compound & space group & functional & ΔE_mix vs. P2/m GaAlAsSb and P2/m GaInAsSb [meV/atom] \\
\hline
Ga4Al3InAs4Sb4 & Cm & r2SCAN & 0.950 \\